{"formula": "rhombohedral Cu₆Si", "sg": "R3̄m, #166", "xc": "r²SCAN", "lattice constant a [Å]": 4.030, "lattice constant c [Å]": 17.28, "density [g/cm³]": 8.390, "mean distance to the nearest neighbour [Å]": 2.439}
{"formula": "cubic perovskite Cl₃MnTl", "sg": "Pm3̄m, #221", "xc": "r²SCAN", "lattice constant a [Å]": 4.999, "density [g/cm³]": 4.861, "mean distance to the nearest neighbour [Å]": 2.706, "measured": "a = 5.02 Å (G0, cubic perovskite, 330 K); Cl3MnTl (phase not stated): density 4.76 g/cm³ (immersion in toluene)"}
{"formula": "rhombohedral AlAsGa₆Sb₆", "sg": "R3m, #160", "case": "at 4 gigapascals", "xc": "r²SCAN", "lattice constant a [Å]": 4.211, "lattice constant c [Å]": 72.19, "density [g/cm³]": 5.620, "mean distance to the nearest neighbour [Å]": 2.560, "shortest distance from As to its first shell of neighbours [Å]": 2.418, "longest distance from As to its first shell of neighbours [Å]": 2.526}
{"formula": "rhombohedral Co₅Pd₃", "sg": "R3m, #160", "case": "at 2.5 gigapascals", "xc": "r²SCAN", "lattice constant a [Å]": 2.616, "lattice constant c [Å]": 50.34, "density [g/cm³]": 10.25, "mean distance to the nearest neighbour [Å]": 2.525, "shortest distance from Co to its first shell of neighbours [Å]": 2.438, "longest distance from Co to its first shell of neighbours [Å]": 2.642}
{"formula": "Ti5Pd2NiSi8", "sg": "Pm", "case": "-1% biaxial strain in the (001) plane", "xc": "r²SCAN", "lattice constant a [Å]": 6.281, "lattice constant b [Å]": 3.657, "lattice constant c [Å]": 9.902, "density [g/cm³]": 5.380, "mean distance to the nearest neighbour [Å]": 2.441, "shortest distance from Ni to its first shell of neighbours [Å]": 2.404}
{"formula": "monoclinic CoN₂O₈Sr₂", "sg": "C2/m, #12", "xc": "r²SCAN", "lattice constant a [Å]": 11.43, "lattice constant b [Å]": 4.860, "lattice constant c [Å]": 6.283, "density [g/cm³]": 3.819, "mean distance to the nearest neighbour [Å]": 1.605, "β of the conventional cell [°]": 103.5}
{"formula": "rhombohedral Al₄MnPd₂", "sg": "R3̄m, #166", "case": "treated as non-magnetic", "xc": "GGA-PBEsol", "lattice constant a [Å]": 4.182, "lattice constant c [Å]": 20.29, "density [g/cm³]": 6.091, "mean distance to the nearest neighbour [Å]": 2.540}
{"formula": "PdNi3Au3In3", "sg": "P3m1", "case": "-1.6% biaxial strain in the (0001) plane", "xc": "r²SCAN", "lattice constant a [Å]": 4.255, "lattice constant c [Å]": 10.81, "density [g/cm³]": 11.93, "mean distance to the nearest neighbour [Å]": 2.581, "shortest distance from Pd to its first shell of neighbours [Å]": 2.579, "longest distance from Pd to its first shell of neighbours [Å]": 2.929}